Crystal  Symmetry  System  Method  Remark  Result
MgSn2 intermetallic  C2/m  -  optB86b-vdW  -  density of states within about 0.2 eV of the Fermi level 0.531 states/eV per atom; mean Fermi velocity 10.36 10⁵ m/s
potassium zinc arsenide KZnAs  P-6m2  -  LDA  -  calculated smallest direct gap 0.528 eV
Ta2Re2S7Se  P3m1  -  r²SCAN+D3(BJ)  -  lowest optical phonon at the zone centre (negative if imaginary) 16.56 cm⁻¹
LiNCO  R-3  -  vdW-DF3-opt1  -  calculated band gap 4.87 eV
scandium indium gallium oxide Sc2InGaO6  P-3m1  ε_[0001] = -2%, uniaxial  HSE  -  volume 12.1 Å³ per atom
BaPt2As  I-42d  -3% uniaxial strain along [110]  LDA  -  volume 26.2 Å³ per atom
TiPtSi  F-43m  at 2 GPa  HSE  -  calculated smallest direct gap 2.662 eV
Be4Hg2S3Se3  P3m1  -  PET-MAD-S 1.6 (machine-learned potential)  -  formation energy -0.70 eV per atom
hafnium zirconium oxide Hf3ZrO8  I-42m  -  r²SCAN  -  density 9.468 g/cm³; mean distance to the nearest neighbour 2.052 Å; lattice constant a 5.051 Å; lattice constant c 10.38 Å; mean distance from Hf to its 4 nearest neighbours 2.050 Å; mean distance from Zr to its 4 nearest neighbours 2.078 Å
CeNI  P4/nmm  -  SevenNet-0 (machine-learned potential)  doubtful: it includes the strain energy of another functional's geometry  formation energy -1.67 eV per atom
BaSrH3Br  C2/m  -  AFQMC  -  cohesive energy 3.123 eV/atom
In3GaTe2S2  Cm  -  r²SCAN+rVV10  -  calculated band gap 0.90 eV